Computed values

| Crystal | Space group | Case | Method | Volume that one added O atom takes up [Å³] | Change of the cell's net moment with one O atom added [μB] | Size of the change of volume on adding one O atom [Å³] |
|---|---|---|---|---|---|---|
| monoclinic barium strontium iron oxide (BaSr11Fe8O24) | Cm | O self-interstitial (O_{i}) | r2SCAN+U | 0.0 | 0.99 | 0.0 |